Simulation summary

With r2SCAN+rVV10, we obtain for Al–Ge co-doped polar o-phase Hf<sub>0.5</sub>Zr<sub>0.5</sub>O<sub>2</sub> (Pca2_1) with Al on 6.25% and Ge on 3.12% of cation sites, compensated by vacancies on 1.56% of O sites (zero stress, one Zr<sub>15</sub>Hf<sub>14</sub>Al<sub>2</sub>GeO<sub>63</sub> special quasirandom structure (SQS)) a unit-cell volume per cation site of 33.13 Å3 and a mean polar shift of the anions from ideal fluorite positions of 0.211 angstrom.
With r2SCAN+rVV10, we obtain for polar orthorhombic HfO<sub>2</sub> (space group Pca2₁) ((101) growth plane, 0% biaxial strain) a unit-cell volume per cation site of 33.10 Å3, a mean polar shift of the anions from ideal fluorite positions of 0.287 angstrom and an average in-plane stress (positive = tensile, negative = compressive) of 0.0 GPa.